cubic yttrium oxide (space group #206), Ti_Y center, charge +2, spin 1/2, on the Y site with 6 O at a mean 2.28 Å, about C1 symmetry, nucleus: Y with 6 O at 2.21 to 2.40 Å, 2.25 Å from the atom with the most spin; HSE06 (remark: the isotropic part lacks core polarization); isotropic hyperfine constant a of yttrium-89: 8.42 MHz; anisotropic ⁸⁹Y hyperfine parameter b (A∥ = a + 2b): 0.15 MHz